First-principles data

Task: estimate the r²SCAN+rVV10 result for Eu2AsSe (space group P4/mmm).
Answer: theoretical density 6.91 g/cm³, E_compound − E_competing phases 4 meV/atom, cohesive energy 4.53 eV/atom and DOS(E_F) 1.35 per eV per atom

Task: estimate the r²SCAN result for BaPuN2 (space group R-3m) (remark: the magnetic order is undecided).
Answer: net spin moment 1.00 μ_B/atom

Q: What does derived from HSE06, and from the study of self-trapping (r²SCAN+rVV10, with the carrier's self-interaction removed) give for SbAsO4 (space group P21/m)?
A: The calculated band gap minus the self-trapped hole level depth is 3.44 eV.

Q: What does GGA-PBE give for Sn2Th3 (space group P4/mbm, No. 127)?
A: The net spin moment is 0.00 μ_B/atom.